With DFT (LDA), we obtain for TiNbN2 (I41/amd) a mean density of states in a window of roughly ±0.2 eV centred on EF of 0.457 states/eV per atom.
Calculations on trigonal V₂S₂SeTe (P3m1, No. 156) with PBE+D3(BJ) yield a mean density of states in a window of roughly ±0.2 eV centred on EF of 0.586 states/eV per atom, a DOS spin polarization near EF of -4.44 % and a maximum atom-resolved spin moment of 0.719 μB.
Calculations on monoclinic TaNi₃GeSi₃ (Pm, No. 6) with revTPSS yield a mean density of states in a window of roughly ±0.2 eV centred on EF of 0.401 states/eV per atom.
With DFT-PBE, we obtain for orthorhombic TaNbCN (Pmm2, No. 25) a mean density of states in a window of roughly ±0.2 eV centred on EF of 0.527 states/eV per atom.
With AM05, we obtain for hexagonal TaVCo₆ (P6̄m2, No. 187) (at a pressure of 12 GPa) a mean density of states in a window of roughly ±0.2 eV centred on EF of 0.889 states/eV per atom.
Calculations on rock-salt TiN (Fm-3m) with WC yield a mean density of states in a window of roughly ±0.2 eV centred on EF of 0.422 states/eV per atom and a ⟨vF⟩ of 7.063 10⁵ m/s.
Calculations on monoclinic Pd₂Ni₂GeSi₃ (Pm, No. 6) (-0.75% (010) biaxial strain) with DFT (LDA) yield a mean density of states in a window of roughly ±0.2 eV centred on EF of 0.241 states/eV per atom, an energy difference ΔE with respect to the unstrained lattice of 0.943 meV/atom and a direction-averaged in-plane stress σip (positive for tension) of -1.416 GPa.
With DFT-PBEsol, we obtain for tetragonal TaMoCo₆ (P4/mmm, No. 123) a mean density of states in a window of roughly ±0.2 eV centred on EF of 0.933 states/eV per atom.